Calculated properties

Task: estimate the DD-RSH-CAM with spin-orbit coupling result for zinc-blende cadmium sulfide.
Answer: offset of the lowest direct gap above the band gap calculated with DD-RSH-CAM 0.00 eV